Ca$_8$La$_8$Co$_7$RhNb$_8$O$_{48}$ (P1, #1) by r2SCAN+U -> K$_0$ 158 GPa
Sr7Bi16HgO48 (P-31m) by GGA-PBEsol -> K$_0$ 81 GPa
InGa7Ti8F48 (P-1) by r2SCAN+U -> K$_0$ 29 GPa
strontium cobalt ruthenium oxide (SrCoRuO$_5$) (P2$_1$/c, #14) by r2SCAN+U -> K$_0$ 91 GPa
MgAl6O10 (Cm) by r2SCAN meta-GGA -> K$_0$ 207 GPa
Zn$_5$Se$_4$S (R3m, #160) by r2SCAN meta-GGA -> K$_0$ 67 GPa
strontium tin phosphide (SrSn$_2$P$_2$) (R$\bar{3}$m, #166) by r2SCAN meta-GGA -> K$_0$ 47 GPa
YZn$_2$FeTi$_2$(PO$_4$)$_6$ (R3, #146) by r2SCAN+U -> K$_0$ 119 GPa
hafnium nitride (Hf$_4$N$_5$) (I4/m, #87) by r2SCAN+rVV10 -> K$_0$ 234 GPa
intermetallic Y$_4$Pt$_3$Zn (Pmm2, #25) by r2SCAN meta-GGA -> K$_0$ 96 GPa
Li4Fe3Cr3Nb2O16 (Cm) by r2SCAN+U -> K$_0$ 152 GPa
zinc nickel platinum oxide (ZnNiPt$_2$O$_6$) (Cmmm, #65) by r2SCAN meta-GGA -> K$_0$ 229 GPa